Se₂S [P2₁], at 4 GPa by r2SCAN+D3(BJ) => lattice constant a 3.769 Å, lattice constant b 7.661 Å, lattice constant c 4.698 Å, density 4.653 g/cm³, mean distance to the nearest neighbour 2.219 Å, shortest distance from Se to its first shell of neighbours 2.207 Å
C₅H₅Cl₃Zr [P2₁/m], at 1.5 GPa by mTASK => calculated band gap 4.56 eV
YAuTe2 [P-3m1] by TASK => calculated band gap 0.56 eV
ZrS2O6 [P-3m1], on the lattice of ZrSe2O6 by DD-RSH-CAM => calculated smallest direct gap 6.083 eV
Lu₃O₄Br [P4/mmm] by DFT-PBEsol => formation energy -3.22 eV/atom
AgCu₂SbTe₄ [I-42m] by SevenNet-l3i5 (machine-learned potential) => volume 30.4 Å³/atom
BaPdRuGe₂ [I-4m2] by MACE-MPA-0 (machine-learned potential) => bulk modulus 65 GPa
PuCo₂Si₂ [Fmmm] by DFT-PBEsol => density of states within about 0.4 eV of the Fermi level 1.718 states/eV per atom, largest spin moment on one atom 4.626 μB